Calculated properties

Compound & Case & Method & Remark & Result \\
\hline
unsupported (010) nanosheet comprising 6 cationic layers of orthorhombic Pca21-Hf₀.₅Zr₀.₅O₂ & polar axis c, Hf and Zr in alternate planes, in-plane lattice relaxed, with areas as cut, bare & r²SCAN+rVV10 & not checked against measurements & d_1,2 (cation layers numbered from the surface, mean of both surfaces) 2.261 Å; d_2,3 (cation layers numbered from the surface, mean of both surfaces) 2.701 Å; d_3,4 (cation layers numbered from the surface, mean of both surfaces) 2.324 Å \\
vacuum-separated HfO₂ (101) slab containing 5 cation planes and constructed from the tetragonal structure (space group P42/nmc) & indexed with a = 3.6 Å, b = 3.6 Å, c = 5.2 Å, coverage of 1 NH₃ per 45 Å² on each surface & r²SCAN+rVV10 & not checked against measurements; it may have no barrier to the lower form; only metastable & d_1,2 (cation layers numbered from the surface, mean of both surfaces) 2.913 Å; d_2,3 (cation layers numbered from the surface, mean of both surfaces) 2.932 Å \\
unsupported (100) nanosheet comprising 6 cationic layers of orthorhombic Pca21-ZrO₂ & 2 by 1 cell, nothing adsorbed on either side, c is the polar direction & r²SCAN+rVV10 & not checked against measurements & d_1,2 (cation layers numbered from the surface, mean of both surfaces) 2.670 Å; d_2,3 (cation layers numbered from the surface, mean of both surfaces) 2.660 Å; d_3,4 (cation layers numbered from the surface, mean of both surfaces) 2.653 Å \\